We ran DFT (PBEsol) on Mg3YLu2Ir2Au in Amm2 and found that its volume is 20.0 Å³/atom.